r2SCAN with HSE06 band edges run on Al1 In1 N2 (space group Pna2_1), substitutional silicon on the aluminum site (Si_Al), chemical potentials set by the host's decomposition products finished: formation energy with Fermi level in mid gap = -0.96 eV
r2SCAN+rVV10 with HSE06 band edges run on Ge1 Se3 Tl2 (space group P-1), substitutional lead on the thallium site (Pb_Tl), Wyckoff position 2i (0.25, 0.18, 0.89), at the chemical potential limit that most favours the defect finished: formation energy with Fermi level in mid gap = 0.45 eV
r2SCAN with HSE06 band edges run on Ba2 Ga2 Mg1 P4 (space group C2/m), substitutional potassium on the barium site (K_Ba), at the defect's most favorable μ limit (remark: Its formation energy is below zero at every Fermi level, so either the crystal takes up this defect in bulk, or a competing phase that would limit it isn't listed) finished: formation energy with Fermi level in mid gap = -0.27 eV
r2SCAN with HSE06 band edges run on Ba1 O8 Pd1 S2 (space group C2/m), substitutional chlorine on the oxygen site (Cl_O), Wyckoff position 4i (0.36, 0, 0.03), at the chemical potential limit that most favours the defect finished: formation energy with Fermi level in mid gap = 2.20 eV